C vacancy near the SiO2/4H-SiC(1-100) interface, d = 0.2 Å into 4H-SiC (interface 2), bonds to 1 O + 3 Si by HSE (remark: one site in one model; the defect moves or rebonds away from this site) → net spin moment (charge state 0) 0.00 μB, shortest distance across the vacancy, O-Si (charge state 0) 1.74 Å
one S atom on free-standing monolayer 1H-WSe2 with two Se vacancies, one in each face and as close as they can be, at the transition state for passing through by RPBE-D3(0) on r2SCAN+rVV10 geometries (remark: bonds of the sheet break open) → net spin moment 2 μB
Se replacing a dangling-bond N atom whose back-bonds go to two Si and one Ga, near an interface of Si3N4 on polar GaN, Ga-face (0001) GaN/a-Si3N4 interface 1, 1.4 Å into the Si3N4 by HSE (remark: one site in one model) → net spin moment (charge state 0) 0.00 μB, length of the Se atom's shortest bond, to Si (charge state 0) 2.298 Å, intrinsic atomic orbital (IAO) charge of the Se atom (charge state 0) -0.10 e
interstitial O near the interface of Al2O3 on cation-terminated In0.5Ga0.5As(001), 9.0 Å into the In0.5Ga0.5As from interface 2, the lower cation-terminated (001) face of In0.5Ga0.5As against Al2O3, bonded to 1 As + 1 Ga at charge 0, bonded to 2 Ga + 2 In at charge -2 by HSE (remark: one site in one model; its depth differs with its charge) → net spin moment (charge state -2) 0.00 μB, length of the O atom's shortest bond, to Ga (charge state -2) 1.953 Å, intrinsic atomic orbital (IAO) charge of the O atom (charge state -2) -0.83 e
an As vacancy near the interface of Al2O3 on Ga-terminated GaAs(001), 4.7 Å into the GaAs from interface 1, the upper cation-terminated (001) face of GaAs against Al2O3, at a site bonded to 4 Ga by HSE (remark: one site in one model; the defect moves or rebonds away from this site) → net spin moment (charge state -2) 1 μB, shortest distance across the vacancy, Ga-Ga (charge state -2) 2.49 Å, largest Hirshfeld spin of one atom, on Ga (charge state -2) 0.15 μB
Si-site vacancy close to the SiO2/Si0.5Ge0.5(001) interface with relaxed Si0.5Ge0.5, 0.8 Å into the Si0.5Ge0.5 from interface 2, at a site bonded to 1 Ge + 2 O + 1 Si by HSE (remark: one site in one model; the defect moves or rebonds away from this site) → net spin moment (charge state -2) 0.00 μB, shortest distance across the vacancy, O-Si (charge state -2) 1.65 Å
one F atom on free-standing pristine monolayer 1H-MoS2, where it lands by RPBE-D3(0) on r2SCAN+rVV10 geometries → net spin moment 1 μB
H-decorated V_O near the interface between amorphous SiO2 and monolayer MoS2, 1.8 Å deep in a-SiO2, measured from interface 1 by HSE06+D3(BJ) (remark: one site in one model) → net spin moment (charge state 0) 1 μB, length of the H atom's shortest bond, to Si (charge state 0) 1.467 Å, intrinsic atomic orbital (IAO) charge of the H atom (charge state 0) -0.18 e, largest Hirshfeld spin of one atom, on Si (charge state 0) 0.59 μB